{"compound": "4H-carborundum", "measured": "band gap 3.26 eV (4H, indirect)", "method": "hybrid DFT (HSE06)", "theoretical band-gap energy [eV]": 3.18}
{"compound": "GaF₃ (gallium trifluoride)", "space_group": "Pm-3m", "measured": "GaF3 (R-3c): band gap 9.8 eV", "method": "HSE06@PBE", "theoretical band-gap energy [eV]": 6.60}
{"compound": "wurtzite indium(III) antimonide(10-10) surface", "space_group": "P6₃mc", "system": "film 16.2 angstroms in thickness", "measured": "bulk InSb (zincblende, F-43m): band gap 0.18 eV (298 K)", "method": "WC", "theoretical band-gap energy [eV]": 0.27}
{"compound": "Co₃Ni(110) surface", "space_group": "P4/mmm", "system": "film 5.2 angstroms in thickness", "method": "vdW-DF-cx", "theoretical band-gap energy [eV]": 0.00}
{"compound": "TaNb3", "space_group": "Fm-3m", "system": "(110) surface, 9.4 Å film", "method": "WC", "theoretical band-gap energy [eV]": 0.00}
{"compound": "ordered Mg₀.₅Zn₀.₅O", "space_group": "R-3m", "measured": "Mg0.5Zn0.5O (alloy): band gap 4.5 eV (film, metastable solid solution)", "method": "PBE0@PBE", "theoretical band-gap energy [eV]": 4.87}
{"compound": "chalcopyrite zinc silicon diphosphide", "space_group": "I-42d", "measured": "band gap 2.1 eV (chalcopyrite)", "method": "GLLB-SC", "theoretical band-gap energy [eV]": 2.24}
{"compound": "SnZnTe2", "space_group": "R3m", "system": "sheet, 1 layer", "method": "PBE0@PBE", "theoretical band-gap energy [eV]": 2.46}
{"compound": "PbSiAs₂", "space_group": "R3m", "method": "PBE+D3(BJ)", "theoretical band-gap energy [eV]": 0.00}
{"compound": "GdScO₃ (gadolinium scandium oxide)", "space_group": "P-3m1", "method": "B3LYP", "theoretical band-gap energy [eV]": 5.47}
{"compound": "rutile hafnium dioxide(001) surface", "system": "film 4.9 angstroms in thickness", "measured": "bulk HfO2 (phase not stated): band gap 5.8 eV (approximate value)", "method": "DFT (r2SCAN)", "theoretical band-gap energy [eV]": 3.07}
{"compound": "Ti₂ZnSi(110) surface", "space_group": "Pmmm", "system": "film 9.0 angstroms in thickness", "method": "DFT (PBE)", "theoretical band-gap energy [eV]": 0.00}